DFT results

RbScHgBr$_{6}$ [P312], (11$\bar{2}$0) slab, 14.1 Å film by GGA-PBEsol -> ionization energy 6.89 eV
Rb$_{2}$NiBr$_{4}$Cl$_{2}$ [I4/mmm], (101) slab, 5.8 Å film by r2SCAN+rVV10 -> ionization energy 6.22 eV
CuInSiSe$_{4}$ [I$\bar{4}$], gallium at the silicon position (Ga$_{\mathrm{Si}}$), 1 in 5 by HSE -> calculated widest gap near the Fermi level 2.058 eV, calculated gap between filled and empty levels 0.000 eV
CuInSn [F$\bar{4}$3m] by HSE (remark: doubtful: it includes the strain energy of another functional's geometry) -> energy of formation -0.02 eV/atom
MoSi [P4/nmm], neutral silicon vacancy (V$_{\mathrm{Si}}$), 32-atom cell by r²SCAN -> mean outward shift of the defect site's first shell of neighbours -0.028 Å, largest shift of a host atom 0.172 Å
HfZrAg$_{2}$ [P4mm], (110) slab, 9.7 Å film by v2-sregTM -> density of states within about 0.2 eV of the Fermi level 0.716 states/eV per atom
ZrNiSi [P6$_{3}$mc], (11$\bar{2}$0) slab, 8.0 Å film by HSE -> density of states within about 0.2 eV of the Fermi level 0.330 states/eV per atom
Zn$_{5}$S$_{3}$Te$_{2}$ [Cm], neutral tellurium-on-sulfur antisite (Te$_{\mathrm{S}}$) (site 1 of 3), 30-atom cell by DFT-LDA -> calculated gap between filled and empty levels 0.124 eV
Ag$_{3}$SF$_{2}$ [C2/m], selenium at the sulfur position (Se$_{\mathrm{S}}$), 1 in 5 by GGA-PBEsol -> lattice constant a 5.908 Å, lattice constant b 11.37 Å, lattice constant c 3.455 Å, mean distance from the doped site to its 6 nearest neighbours 2.565 Å, change in volume per atom 1.956 %
Cd$_{3}$Hg$_{3}$SeTe$_{5}$ [P3m1], neutral mercury interstitial (Hg$_{\mathrm{i}}$), 36-atom cell, from the pure elements by r²SCAN -> defect formation energy 0.89 eV
Ag$_{2}$Cr$_{2}$SiS$_{6}$ [C2/m], (010) slab, 10.2 Å film by r²SCAN (remark: not the ground state) -> net moment 0.55 μB/atom
Ni, substitutional zirconium dopant (Zr$_{\mathrm{Ni}}$), 1 in 27 by PET-OMat-S (machine-learned potential) -> substitution energy -0.99 eV